Computed values

We ran LAK on r²SCAN geometries on an O atom (bonded to 1 In and 2 Zn; 3.02 Å from the defect) at an O vacancy holding two H (charge +2; as one H on metal and a hydroxyl; the missing O was bonded to 2 Ga and 1 Zn; nearest metals Ga at 1.8 Å, Zn at 2.0 Å, Ga at 2.7 Å, Zn at 3.1 Å and Zn at 3.6 Å) in low-density amorphous structure of InGaZnO4 at 5.24 grams per cubic centimetre (remark: such values missed their lab check; a learned potential made the glass) and found that its C_Q(¹⁷O) is 4.17 MHz.